DFT results

- rutile tin(IV) oxide, [001] axis strained uniaxially by -2%: GGA-PBEsol strain averaged over the two transverse directions 0.749 %
- TiTa3NbC5 (R3m), [0001] axis strained uniaxially by -2%: GGA-PBEsol strain averaged over the two transverse directions 0.534 %